Q: What does r²SCAN give for Ga8AgY2 (P4/mmm, no. 123)?
A: The bulk elastic modulus is 73 GPa.

Q: What does r²SCAN give for La3Ag2Al9 (Immm)?
A: The bulk elastic modulus is 77 GPa.

Task: estimate the r²SCAN result for Al4Ca3Si6 (P-3m1, no. 164).
Answer: bulk elastic modulus 65 GPa

Task: estimate the r2SCAN+U+rVV10 result for NH4Ti(C2O4)2·2H2O (P6422).
Answer: bulk elastic modulus 49 GPa